Calculated properties

At the B3LYP-D4/C-PCM with no outer waters level, [Sn(C2H4NO2)2] in water (distorted pyramidal, with the ion at the apex, singlet, ligand bound by 2 amine N and 2 carboxyl O; ligand, in any protonation state: glycinate) shows a maximum harmonic vibrational wavenumber of 3561 1/cm.
At the r2SCAN+rVV10 level, a single Ru adatom on graphene under 1.5% of biaxial tension (remark: this method missed its lab check on barriers) shows a hopping diffusion barrier E_hop along the lowest-barrier direction of 0.557 eV.
At the DFT-r2SCAN level, an O vacancy defect near the interface of an amorphous Al2O3 film with a β-Ga2O3(-201) substrate (1.4 Å into the amorphous Al2O3 from interface 1, total charge +2, reaction: H in the O vacancy + H on a nearby anion → the vacancy + H2) (remark: one path at one site in one model; not checked against measurements) shows a forward reaction barrier of 1.17 eV, a reverse barrier of 0.56 eV and a reaction energy ΔEr (EFS − EIS) of 0.61 eV.
At the optB88-vdW//rev-vdW-DF2 level, SiH3SiHSiH3 adsorbed on Si-terminated CoSi2(111) precovered with 3.4 (EtCp) per nm² (1.49 nm² cell) (remark: the same calculation in rev-vdW-DF2 missed its lab check on clean surfaces; an adsorbate has partly split; the layer has a lower arrangement that the search missed) shows a ΔEf [SiH4(g)/H2(g) reference] of 0.58 eV.
At the r2SCAN+rVV10 level, the reaction C(CH3)3* → H* + CH2C(CH3)2(g) (β-hydride elimination; the group's β H atom goes to the As atom that bore the alkyl) at the two atoms of one dimer (As-C(CH3)3 and bare As) on otherwise bare β2(2×4)-reconstructed GaAs(001) surface (the dimer is a top one, 2.55 nm² cell) (remark: other bonds change too; the surface rearranged as it relaxed) shows a zero-point vibrational energy (ZPVE) correction to the reaction energy for forming the separated products of -0.19 eV.
At the PBEsol on HSE06 geometries level, the (Ca_{Ga}–Fe_{Ga}) defect complex in α-GaN (charge 0, spin 2, about Cs symmetry, nucleus: Fe with 4 N at 1.82 to 1.95 Å, part of the defect and with the most spin) shows a Voronoi spin population of the atom of 3.112 electrons.
According to r2SCAN on r2SCAN+rVV10 geometries, a Sb atom (in I2Sb; bonded to 2 I, and to O of the surface) of the adsorbed product of the step O-H* + SbI3 → O-SbI2* + HI on α-cristobalite SiO2(101) slab with single (Q3) silanols at a coverage of 4.9 nm⁻² (coverage 0.61 per nm²) (remark: the product may have lower forms) has a net Bader charge of the antimony atom in the ground state of 1.49 e.
According to r2SCAN+rVV10, the etch step (*Si)3CF + F(g) → (*Si)2CF2 + *Si• (F• breaking the C-Si back bond, from the C side) on fully F-passivated 4H-SiC(000-1) surface, with one F bonded to every outermost C atom (0.98 nm² cell) (remark: on the hexagonally stacked one of this polytype's two terraces) has a ΔZPE of adsorption before reaction of 0.01 eV.
According to RPBE//rev-vdW-DF2, the reaction 3/2 [Al(N(CH3)2)3]2(g) + Ni(CH2CHCH2)Cp(g) → NiAl(s) + Al(N(CH3)2)2Cp(g) + Al(CH2CHCH2)(N(CH3)2)2(g) + 5 CH3NCH2(g) + 5/2 H2(g) (remark: this method missed its lab check, putting depositions too far uphill) has a reaction energy without zero-point or thermal corrections of 5.52 eV, a Gibbs free energy change at 200 °C for gaseous reactants and products each at 1 bar of -1.05 eV, a Gibbs free energy change at 300 °C for gaseous reactants and products each at 1 bar of -2.22 eV and a Gibbs free energy change at 400 °C for gaseous reactants and products each at 1 bar of -3.39 eV.
At the transition-state theory on r2SCAN+rVV10 level, the reaction N-H* + Ti(NMe2)4 → N-Ti(NMe2)3* + HNMe2 (first ligand exchange) on dimerized silicon (100)-(2×1) whose dimers each carry one hydrogen atom and one NH2 group, the latter always on the same side of the row (1.18 nm² cell) (remark: this method missed its lab check on barriers) shows a log10 of the first-order rate constant in s⁻¹ for barrier crossing from the adsorbed state at 100 °C of 6.6, a log10 of the first-order rate constant in s⁻¹ for barrier crossing from the adsorbed state at 200 °C of 7.9, a log10 of the first-order rate constant in s⁻¹ for barrier crossing from the adsorbed state at 300 °C of 8.8 and a log10 of the first-order rate constant in s⁻¹ for barrier crossing from the adsorbed state at 400 °C of 9.4.
According to DFT-r2SCAN, an O atom (bonded to 3 In and 1 Zn; 2.98 Å from the defect) at an O vacancy holding one H (charge -1; as H on metal; the missing O was bonded to 3 In and 1 Zn; nearest metals In at 2.0 Å, Zn at 2.4 Å, In at 2.4 Å, In at 2.5 Å and Zn at 2.9 Å) in amorphous In-Ga-Zn-O (In:Ga:Zn = 2:1:3) (remark: such values missed their lab check; a learned potential made the glass; metals trap two of the electrons, and in HSE06 such forms are almost never as stable as charge +1; includes a lasting rearrangement of the glass) has a ¹⁷O quadrupole coupling C_Q (eQV_zz/h) of 1.70 MHz and an asymmetry parameter η of the electric field gradient tensor of 0.18.
At the ωB97X-D3(BJ) level, the oxidative addition W(CO)5(g) + HF(g) → WHF(CO)5(g) (remark: the path may end in a higher isomer of the product) shows a Hirshfeld atomic charge q(W) in the product of 0.13 e.
According to HSE06 on r2SCAN geometries, an H atom (neighbours Zn at 1.63 Å (which has 3 O), Zn at 1.87 Å (3 O); nearest O at 2.49 and 2.70 Å) at an O vacancy holding one H (charge -1; as H on metal; the missing O was bonded to 1 Ga and 2 Zn; nearest metals Ga at 1.5 Å, Zn at 1.5 Å, Zn at 1.9 Å, Zn at 3.1 Å and Zn at 3.2 Å) in amorphous Ga-Zn-O with Ga:Zn = 1:5 (remark: such values missed their lab check, which had only other elements; a learned potential made the glass; it may ionize in a larger cell; metals trap two of the electrons, and in HSE06 such forms are almost never as stable as charge +1) has a C_Q(²H) of 0.047 MHz and an asymmetry parameter η of the electric field gradient tensor of 0.58.
According to RPBE on rescaled rev-vdW-DF2 geometries, Br_Mo in MoSi2(10-11) (hexagonal, Si termination, site depth 1.7 Å) (Br relaxes off the site) (remark: the same calculation in rev-vdW-DF2 missed its lab check on pure metals; a host atom moved far off its site; metastable, as a structure with a displaced host atom lies lower) has a substitution energy of Br for Mo (Br referenced to gas-phase HBr minus ½ H2, Mo to solid Mo) of 2.15 eV.
According to DFT-PBEsol, Rh diffusion along the [1-210] symmetric tilt boundary with a (10-11) boundary plane in hcp Ru (remark: the same calculation in r2SCAN missed its lab check) has a [1-210] diffusion activation energy, migration plus any defect formation of 4.02 eV, a [10-1-2] diffusion activation energy, migration plus any defect formation of 4.62 eV, a minimum activation energy over directions, referenced to bulk diffusion of -1.44 eV and a segregation-corrected activation energy difference, Qgb + E_seg − Q_bulk (easiest direction) of -1.47 eV.
According to optB88-vdW//rev-vdW-DF2, AlCl2I(ads) → AlClI(ads) + Cl(ads) on Al/Cu-terminated η2-CuAl(001) in the b < c < a axis setting (remark: this method puts whole depositions too far uphill) has an energy change of the surface reaction, each species adsorbed on its own of 0.08 eV.
At the ωB97M-V//ωB97X-D3(BJ) level, the reactant complex of the gas-phase abstraction Sb(N(CH3)2)3 + OH → Sb(CH3NCH2)(N(CH3)2)2 + H2O (doublet) (remark: not checked against measurements) shows a H − H(separated reactants) at 298 K of -152.3 kJ/mol.
According to DD-PBE0 on HSE06 geometries, the (F_{O}–Vac_{O}) defect complex in O4SiZr (space group I41/amd, tetragonal) (charge 0, spin 1/2, about Cs symmetry) (remark: this charge is never the stable one) has a net unpaired spin on all fluorine atoms combined of 0.06 electrons, a net unpaired spin on all oxygen atoms combined of 0.22 electrons, a net unpaired spin on all silicon atoms combined of 0.37 electrons and a net unpaired spin on all zirconium atoms combined of 0.35 electrons.
According to DFT-r2SCAN, an O atom (bonded to 1 In, 1 Ga and 1 Zn; 3.23 Å from the defect) at an O vacancy holding one H (charge +1; as H on metal; the missing O was bonded to 2 In and 1 Ga; nearest metals Ga at 1.7 Å, In at 2.2 Å, In at 2.3 Å, Ga at 3.0 Å and Zn at 3.1 Å) in underdense amorphous InGaZnO4 of density 4.75 g/cm³ (remark: such values missed their lab check; a learned potential made the glass) has a ¹⁷O quadrupole coupling C_Q (eQV_zz/h) of 3.63 MHz and an asymmetry parameter η of the electric field gradient tensor of 0.83.
According to PBEsol on r2SCAN geometries, Zr on Ir's site in IrAl (space group Pm-3m) (remark: not checked against measurements; a structure wasn't relaxed in its final electronic state; may not be converged with the cell's size) has a solution energy of Zr relative to bulk Zr and bulk Ir of 2.64 eV.
According to r2SCAN+rVV10, an O dangling bond (backed by two Al) with F in place of the O near the interface of amorphous Al2O3 on monolayer MoS2 (1.7 Å into the amorphous Al2O3 from interface 1) (remark: one site in one model; not checked against measurements) has a passivation reaction energy (negative if exothermic) exchanging atoms with F2 molecules and O2 molecules (Fermi level at mid-gap of monolayer MoS2) of -2.54 eV.
According to r2SCAN+rVV10 on r2SCAN geometries, an additional rhodium atom in an amorphous Si-rich SiN:H matrix with 13 atomic percent hydrogen (charge +1, mean over cells) (remark: not checked against measurements; the glass is a bond-switching model; an electronic state is unsure; a lower path may be missing; the glass settles at the lowest site, which raises the barrier) has an Em (10 Å, from lowest-energy site) of 3.24 eV.
According to HSE06 ΔSCF on r2SCAN+rVV10 geometries, a surface Hf atom (bonded to 6 O, and to I of the adsorbate; 1.4 Å below the adsorbate-free surface's top heavy atom; one of 4 alike) beside reacted TiI4 (split into I3Ti (on Hf and O) and I (on Hf)) on bare, unpassivated (-111) surface of the monoclinic polymorph of HfO2 (coverage 0.76 per nm²) (remark: its lab check passed, but had no case like this; other products may be lower; less sure for a transition metal in a compound) has a ΔEB(Hf 4f7/2) relative to the substrate line of 0.18 eV.
According to r2SCAN on HSE06 geometries, Cr_{Al} in alpha-Al2O3 (charge +2, spin 1/2, about C1 symmetry, nucleus: Cr with 6 O at 1.68 to 1.98 Å, part of the defect and with the most spin) has a Voronoi spin population of the atom of 1.130 electrons.